Calculated properties

Task: estimate the VASP (PBEsol, Makov-Payne) result for threefold vacancy beside Sn in polar HfO2 at Δμ(O) = −4.5 eV.
Answer: energy depth of the first captured electron 2.67 eV, optical trap depth of the first electron 3.86 eV and BE 0.162 eV